[r2SCAN on HSE06 geometries] monoclinic HfO₂ (P2₁/c), Mo interstitial (Moᵢ), charge -1, spin 1/2, about C1 symmetry, nucleus: Hf with 7 O at 2.03 to 2.26 Å, 3.59 Å from the atom with the most spin (remark: hardly checked against measurements for such a metal; the isotropic part lacks core polarization): isotropic ¹⁷⁷Hf hyperfine coupling a = 7.03 MHz, axial ¹⁷⁷Hf hyperfine coupling b (A∥ = a + 2b) = 0.58 MHz